First-principles data

* SnPbGe₃Si (#8), Cm ordering, 57% unlike pairs: SevenNet-0 (machine-learned potential) configurational energy relative to the ordered Cm structure containing 71% unlike pairs 9.200 meV atom⁻¹
* Sc₅Co₄Pb (#123): mBEEF mean density of states in a window of roughly ±0.2 eV centred on E_F 0.411 states/eV per atom, DOS spin polarization near E_F 22.12 %, maximum atom-resolved spin moment 1.099 Bohr magnetons
* WCu₂Zn (#123): PBEsol density 12.14 g/cm^3, mean nearest-neighbor separation 2.573 angstrom, lattice parameter along the a axis 2.686 angstrom, length of lattice vector c 7.135 angstrom, average Cu-site bond length (12 nearest neighbors) 2.633 angstrom
* CsFeI₃ (#194), ferromagnetic order: HSE06 net magnetization 0.80 μB/atom
* oxygen (#63): rev-vdW-DF2 computed electronic band gap 1.07 eV
* C₄H₁₁NO₂S (#31), applied [100]–[001] shear of +3.38%: r2SCAN+D3(BJ)-ATM computed electronic band gap 6.69 eV
* Sc3P2Bi (P63/mmc), -4.5% uniaxial strain along [0001], other dimensions held: PBEsol energy difference ΔE with respect to the unstrained lattice 20.15 meV atom⁻¹, stress along the uniaxial loading direction (positive for tension) -7.114 GPa
* V₃PbC (#63): r2SCAN longest center-to-vertex distance in the C coordination polyhedron 2.020 angstrom
* TiNiSi₂ (#63): PBEsol (remark: without LO-TO splitting) ω_max(Γ) 522 cm-1
* Pt₂NiGa (#123): PET-OMat-S (machine-learned potential) Hill shear modulus 71.15 GPa, Hill-averaged Young's modulus 190.4 GPa, elastic modulus C11 278.1 GPa, elastic modulus C12 161.9 GPa, elastic modulus C13 160.3 GPa, elastic modulus C33 244.9 GPa
* ZrTeFI (P1): r2SCAN+D3(BJ) ΔE_f -1.94 eV atom⁻¹
* C₁₃H₁₁Br₂N₂Sb (#8): HSE06 computed electronic band gap 2.99 eV